Computed values

HSE06 predicts that a pair made of beryllium on a lattice site and hydrogen in an interstitial position in diamond (carbon) (charge 0, spin 1/2, about Cs symmetry, nucleus: C with 3 C at 1.50 to 1.52 Å and 1 Be at 1.58 Å, 2.74 Å from the atom with the most spin, mean of 2 alike) (remark: probably depends on the cell's size) has an isotropic ¹³C hyperfine coupling constant of 6.02 MHz, a ¹³C anisotropic hyperfine parameter b (A∥ = a + 2b) of 5.72 MHz, a ∫(ρ↑ − ρ↓) dV over the atom's Voronoi cell of 0.039 electrons, a spin-up minus spin-down s occupation in the atom's PAW sphere of 0.002 electrons and a site-projected net spin of p character (PAW sphere) of 0.029 electrons.

HSE06 predicts that a pair made of an aluminum substitutional on silicon and a carbon antisite on the silicon site in 3C-silicon carbide (3C polytype, charge 0, spin 1/2, about Cs symmetry, nucleus: C with 4 C at 1.59 to 1.69 Å, part of the defect, 1.59 Å from the atom with the most spin) has an isotropic ¹³C hyperfine coupling constant of -18.4 MHz, a ¹³C anisotropic hyperfine parameter b (A∥ = a + 2b) of 1.28 MHz, a ∫(ρ↑ − ρ↓) dV over the atom's Voronoi cell of -0.002 electrons, a spin-up minus spin-down s occupation in the atom's PAW sphere of -0.003 electrons and a site-projected net spin of p character (PAW sphere) of -0.006 electrons.